r2SCAN gives Cu2F6Mg in Pnnm an electron density of states mass of 41 m_e, an effective density of conduction states at 300 K of 6.5e+21 per cm³, a distance to the next conduction band of its spin of 0.00 eV, a hole mass of 12 m_e, a hole density of states mass of 12 m_e and an effective density of valence states at 300 K of 1e+21 per cm³. r2SCAN gives Ba2Cu2PaS5 in C2/m a net magnetic moment of 0.00 μB per atom. r2SCAN gives B2CrTi2 in P4/mbm a states at the Fermi level of 0.41 per eV per atom. r2SCAN gives Nb2PtAl3 in P63/mmc a theoretical band gap of 0.00 eV. r²SCAN+rVV10 predicts that Al2Si2O5(OH)4 in P1 has an electron mass within layers of 0.49 m_e, an electron density of states mass of 0.49 m_e, an effective density of conduction states at 300 K of 8.5e+18 per cm³, a distance to the next conduction band of 2.81 eV, a hole mass of 5.6 m_e and a hole mass within layers of 3.7 m_e. r2SCAN predicts that AgCa4Ru in C2/c has a mean Bader basin volume (Ca) of 19.1 Å³, a mean Bader basin volume (Ru) of 44.6 Å³ and a mean Bader basin volume (Ag) of 54.3 Å³. r2SCAN predicts that BaCu3Ga2 in C2/m has a states at the Fermi level per eV per atom of its element (Ba 5d) of 0.68, a states at the Fermi level per eV per atom of its element (Cu 3d) of 0.12, a states at the Fermi level per eV per atom of its element (Ga 4s) of 0.064 and a states at the Fermi level per eV per atom of its element (Ga 4p) of 0.68. r2SCAN predicts that FeLaN3 in C2/m has a formation energy of -0.61 eV per atom. r²SCAN+U predicts that Co3Cr3O16Sb2 in P1 has a mean Bader charge (Co) of 1.58 e, a mean Bader charge (Cr) of 2.07 e, a mean Bader charge (Sb) of 3.05 e and a mean Bader charge (O) of -1.06 e. r²SCAN+rVV10 gives CuHgI2 in P2/m an electrons per atom (filled shells, Cu 3d) of 9.8, a band centre from the valence band top (filled shells, Cu 3d) of -1.65 eV, an electrons per atom (filled shells, Hg 5d) of 10, a band centre from the valence band top (filled shells, Hg 5d) of -6.83 eV, an electrons per atom (filled shells, I 5p) of 5.5 and a band centre from the valence band top (filled shells, I 5p) of -3.00 eV. r2SCAN gives NaGaSn2F8 in P-1 an electron mass (at 4° from the normal to the ab plane) of 0.41 m_e, an electron mass (at 12° from a) of 2.7 m_e and an electron mass (at 8° from b) of 4.0 m_e. r2SCAN predicts that SrPdAuIn2 in P4/nmm has a permittivity at 633 nm (ε1) of -13 and a permittivity at 633 nm (ε2) of 14.